crystal & space group & case & method & remark & result \\
\hline
CsCl-type cobalt monoaluminide & - & - & SCAN & - & DOS within ~0.4 eV of E_F 0.461 states/eV per atom \\
Hf2Ni & I4/mcm & - & GGA-PBEsol & - & DOS within ~0.4 eV of E_F 1.115 states/eV per atom \\
Ca2Ni4PAs3 & C222 & Sn substituting for As (4-fold site), 1 in 9 & r2SCAN+SOC & - & DOS within ~0.4 eV of E_F 0.557 states/eV per atom \\
trigonal Cr2FeO8Sr & P-3m1 & neutral H in an interstitial position (H_i), 36-atom host supercell & GGA-PBEsol & doubtful & DOS within ~0.4 eV of E_F 0.259 states/eV per atom; spin polarisation in the vicinity of the Fermi level -95.85 %; total spin magnetic moment of the cell 11 μB; largest on-site spin moment 3.353 μB \\
Ru3PtGa4 & R-3m & neutral Ga vacancy (8-fold site), 32-atom cell & GGA-PBEsol & doubtful: the average over energy may be far from the value at the Fermi level itself, and can even change the other way & DOS within ~0.4 eV of E_F 0.652 states/eV per atom \\
trigonal C3Nb2SiV2 & P3m1 & Ta atom occupying a vanadium lattice site (Ta_V) (site 3 of 4), 25% Ta doping & optB88-vdW & - & DOS within ~0.4 eV of E_F 0.507 states/eV per atom \\
hexagonal Al5Ba3 & P6_3/mmc & - & rVV10 & - & DOS within ~0.4 eV of E_F 0.506 states/eV per atom \\
1T-VS2 & P-3m1 & Pb substituting for V, 1 in 9 & DFT-LDA & - & DOS within ~0.4 eV of E_F 0.719 states/eV per atom; total spin magnetic moment of the cell 0.006 μB; largest on-site spin moment 0.003 μB \\
monoclinic LaPt4Si4Th & C2/m & Ga atom occupying a Si lattice site (GaSi) (site 2 of 2), site fraction 1/12 & GGA-PBEsol & - & DOS within ~0.4 eV of E_F 0.552 states/eV per atom \\
monoclinic Si4TaW & C2/m & neutral B in an interstitial position (B_i), 36-atom host supercell & GGA-PBEsol & - & DOS within ~0.4 eV of E_F 0.214 states/eV per atom \\
tetragonal AlMgZr2 & I4/mmm & neutral Mg vacancy (VMg), 32-atom host supercell & v2-sregTM & - & DOS within ~0.4 eV of E_F 0.893 states/eV per atom \\
orthorhombic Al2Ti & Pmmn & neutral Al-on-Ti antisite defect (AlTi), 24-atom host supercell & TPSS & - & DOS within ~0.4 eV of E_F 0.656 states/eV per atom \\